At the r2SCAN+rVV10 level, hexafluorobutadiene adsorbed on α-cristobalite SiO2(101) with 2.4 OSiMe3 and 2.4 OH per nm² (molecular adsorption, coverage 0.61 nm⁻²) (remark: one of several forms of this termination; at best metastable, as a reacted form is lower in r2SCAN+rVV10) shows a surface deformation energy of 0.03 eV, an E(adsorbate in adsorbed geometry) − E(relaxed free adsorbate) of 0.00 eV, an adsorbate-surface interaction energy E_int at the adsorbed geometry of -0.55 eV and a nonlocal dispersion component of E_ads of -0.38 eV.